Computed values

According to r2SCAN on HSE06 geometries, a Zn_Y center in cubic yttrium oxide (Ia3̄) (charge 0, spin 1/2, on the Y site with 6 O at a mean 2.28 Å, about C1 symmetry, nucleus: O with 1 Zn at 2.21 Å and 3 Y at 2.29 to 2.33 Å, 2.95 Å from the atom with the most spin) (remark: a lower, rearranged state exists) has a ¹⁷O CQ of -3.22 MHz and a N↑ − N↓ in the atom's Voronoi cell of 0.060 electrons.

According to PBEsol on r2SCAN geometries, one impact of a neutral 50 eV Xe atom on bare Si(100), with buckled dimers (p(2×2)) (incident along the normal, on a line that passes 1.79 Å from Si at the top and 0.84 Å from Si 1.4 Å below the top, slab at 0 K) (remark: not checked against measurements; a longer run might end differently; not converged with the k-mesh; one trajectory, not a mean) has a residual energy change of the relaxed slab with the Xe and everything it emitted, at rest, versus the pristine slab and the isolated projectile of 7.75 eV.

At the r2SCAN ΔSCF on r2SCAN+rVV10 geometries level, a C atom (bonded to 2 H and O, and to Si of the surface) of intact adsorbed HCHO on bare C54-TiSi2(001) (coverage 0.64 per nm²) (remark: its lab check passed, but had no case like this; the thin slab distorts; the surface is metastable, as it has a lower form) shows a C 1s core-level binding energy relative to EF (calibrated against one experimental peak) of 285.62 eV.

At the HSE06 level, the Hf_Al–F_O complex in θ-alumina (C2/m) (charge -1, spin 1/2, on the O site with 3 Al at a mean 1.83 Å and the Al site with 6 O at a mean 1.93 Å, about C1 symmetry, nucleus: O with 3 Al at 1.79 to 2.03 Å and 1 Hf at 2.19 Å, 2.19 Å from the atom with the most spin) shows a ¹⁷O isotropic hyperfine coupling constant of -16.4 MHz, an anisotropic part b of the ¹⁷O hyperfine interaction (A∥ = a_iso + 2b) of -6.77 MHz, a ¹⁷O CQ of 1.98 MHz, a nuclear quadrupole coupling asymmetry η of 0.74, a N↑ − N↓ in the atom's Voronoi cell of 0.057 electrons and a l = 0 projected spin population in the atom's PAW sphere of 0.002 electrons.

At the RPBE level, a single Al adatom on 1.5% biaxially tensile-strained Ru(0001) (remark: the same calculation in r2SCAN+rVV10 missed its lab check on metal adatoms) shows an energy of adsorption from the free atom (negative for stable adsorption) of -3.855 eV.

At the LAK on r2SCAN geometries level, an O atom (bonded to 1 In, 2 Ga and 1 Zn; to 2 Ga and 1 Zn without the defect; 3.31 Å from the defect) at an O vacancy (charge 0; the missing O was bonded to 2 Ga and 1 Zn; nearest metals Ga at 1.7 Å, Ga at 1.7 Å, Zn at 2.8 Å, Ga at 3.2 Å and Ga at 3.3 Å) in amorphous In-Ga-Zn oxide (In:Ga:Zn = 1:3:2) (remark: such values missed their lab check; a learned potential made the glass) shows a ¹⁷O NMR quadrupolar coupling parameter C_Q of -3.05 MHz.

At the PBE0-D3(BJ)/SMD//B3LYP-D4 level, Si–N bond cleavage in the silicon nitride cluster model Si(NHSiH₃)₂(NH₂)-NHSiH₃ by HF with HCl in aqueous solution (3 further explicit waters, etchant at 1 mol/L, its parts already together, associative path) (remark: this method missed its lab check) shows a free energy at 25 °C of the third activated complex (cleavage of the Si-N bond) with the separated reactants taken as zero of -46.5 kJ/mol and a G(product complex) − G(separated reactants) at 25 °C of -101.2 kJ/mol.

According to r2SCAN ΔSCF on r2SCAN+rVV10 geometries, a surface Al atom (bonded to 3 N, and to O of the adsorbate; level with the adsorbate-free surface's top heavy atom; Al-N 1.87 to 1.90 Å, Al-adsorbate O 1.88 Å; one of 3 alike) beside intact adsorbed Mo(CO)6 on clean (101̄0)-oriented AlN surface (coverage 1.08 per nm²) (remark: its lab check passed, but had no case like this; its calibration, in a metal, may not carry over; a bond of the surface opens) has an Al 2p3/2 BE (vs. E_vac of the adsorbate-free surface, one-point calibration to experiment) of 78.87 eV.

According to LAK on r2SCAN geometries, an O atom (bonded to 2 In and 2 Zn; 2.52 Å from the defect) at interstitial H (charge -1; as a hydroxyl; nearest metals Zn at 2.1 Å, Zn at 2.3 Å, Zn at 2.4 Å, In at 2.5 Å and In at 2.7 Å) in non-crystalline In–Ga–Zn oxide with [In]:[Ga]:[Zn] = 2:1:3 (remark: such values missed their lab check; a learned potential made the glass; the structure isn't a minimum in HSE06; metals trap two of the electrons, and in HSE06 such forms are almost never as stable as charge +1; includes a lasting rearrangement of the glass) has a ¹⁷O NMR quadrupolar coupling parameter C_Q of 3.05 MHz.

At the LAK on r2SCAN geometries level, cubic SiC (3C, F-43m) with 3.12% of the carbon atoms replaced by lead (1.5×10²¹ cm⁻³) (periodic array of neutral dopants, at the undoped r2SCAN lattice, no spin-orbit coupling) (remark: not checked against measurements; the valence band edge is ill-defined) shows a doping-induced shift of the lowest sublevel of the split valence band edge of -0.312 eV, a spectral weight of the lowest sublevel of the split valence band edge of 75 %, an energy of the second-lowest VBM-derived level in the doped crystal relative to the undoped VBM of 1.301 eV and a spectral weight (SW) of the second lowest of the levels split from the top of the valence band of 20 %.

According to LC-ωPBE-D3(BJ)/SMD//B3LYP-D4 with no outer waters, the displacement of H₂O from neutral [RhCl₃(H₂O)₃] by Cl⁻ in water to give the [RhCl₄(H₂O)₂]⁻ anion (remark: the same calculation in ωB97M-V/SMD missed its lab check; the method's mean absolute error on like measurements is 10.4 log units) has a log10 of the stability constant at 25 °C of 7.7.

At the r2SCAN on HSE06 geometries level, an Au_Ga center in IGZO (InGaZnO₄) (P2/m) (Ga and Zn ordered in rows, charge -1, spin 1/2, about Cs symmetry, nucleus: Au with 5 O at 2.07 to 2.35 Å, part of the defect and with the most spin) shows a N↑ − N↓ in the atom's Voronoi cell of 0.494 electrons.

At the r2SCAN+rVV10//rev-vdW-DF2 level, SiCl₄_ad on the NiSi(111) facet terminated by both Ni and Si in the presence of 7.8 preadsorbed nickel atoms per nm² (1.16 nm² cell) (remark: the same calculation in rev-vdW-DF2 missed its lab check on clean surfaces) shows an energy of adsorption (negative = exothermic) of -1.12 eV.

According to HSE06 at r2SCAN's lattice, S on C's site next to S on C's site in C (Fd-3m) (charge +2, C3v symmetry) has an average distance to 3 neighbouring C atoms from the defect S whose closest C is nearer of 1.657 angstrom and an avg. S–C separation (3 C neighbours, S of the defect more distant from its closest C) of 1.676 angstrom.

According to transition-state theory on rev-vdW-DF2//r2SCAN+rVV10, the reaction CH4(g) → CH3* + H* (dissociative adsorption; CH3 goes to the In adatom and H to the N rest atom) at an adatom and the nearest rest atom (bare In and bare N) on clean InN(000-1)-2×2 with In adatoms (1.30 nm² cell) (remark: r2SCAN+rVV10 missed its lab check on barriers; a spin crossing wasn't calculated) has a log10 of the number of barrier crossings per second per free site from the gas at 1 Torr, 400 °C of 2.3, a log10 of the number of barrier crossings per second per free site from the gas at 1 Torr, 550 °C of 2.8 and a log10 of the number of barrier crossings per second per free site from the gas at 1 Torr, 700 °C of 3.2.

According to ωB97M-V/SMD//B3LYP-D4, the first transition state in the aqueous cleavage of the Si-O bond of Si(NH2)(OH)2-OSiH3 (a cluster model of silicon oxynitride) by H2F3⁻ (3 further explicit waters, etchant at 1 mol/L, associative path; at this point: Si-F forms) has a WBI of the Si–O bond to the leaving group of 0.74, a central Si atomic charge (IAO) of 1.91 e, an intrinsic atomic orbital (IAO) charge of the departing oxygen of -1.02 e and a WBI of the forming Si–F bond of 0.14.